Calculated properties

At the r²SCAN+rVV10 level, interstitial Ti in AlSb (space group F-43m) shows a distance from the Ti atom to its nearest neighbour, Al (charge 0) of 2.64 Å.